Compound, Symmetry, System, Method, Remark, Result
Ti5VAg8, Cmmm, +2.4% equibiaxial strain in (001), GGA-PBEsol, not the ground state, longest distance from Ti to its first shell of neighbours 3.291 Å; strain normal to the (001) plane -1.496 %
Ti3MoSi4, Pm, -4.5% biaxial strain in the (001) plane, r²SCAN, -, longest distance from Ti to its first shell of neighbours 2.768 Å; strain normal to the (001) plane 5.272 %
TiOCl, Pmmn, -1.5% [010] uniaxial strain, r2SCAN+D3(BJ), -, longest distance from Ti to its first shell of neighbours 2.085 Å
TiW2Al6, C222, P = 12 GPa, r²SCAN, -, longest distance from Ti to its first shell of neighbours 2.762 Å; change in volume -6.871 %
ZrTiSi2, Pmm2, at 6 GPa, r²SCAN, -, longest distance from Ti to its first shell of neighbours 3.393 Å; change in volume -4.858 %
Ti4Ni4GeSi3, Pm, -1% [100] uniaxial strain, GGA-PBEsol, -, longest distance from Ti to its first shell of neighbours 3.204 Å; mean transverse strain 0.277 %
Ti7W5, Cmmm, -1.5% biaxial strain in the (001) plane, r²SCAN, -, longest distance from Ti to its first shell of neighbours 3.434 Å; strain normal to the (001) plane 1.464 %
TiSnS2Se2, C2/m, -0.8% equibiaxial strain in (100), r2SCAN+rVV10, -, longest distance from Ti to its first shell of neighbours 2.567 Å; strain normal to the (100) plane 1.130 %